Compound; Space group; Theory; Energy of mixing from Sc3Cu2Al and Sc3Cu2In in the P4/mmm structure [meV/atom]
Sc₆Cu₄AlIn; #139; r2SCAN+SOC; 6.153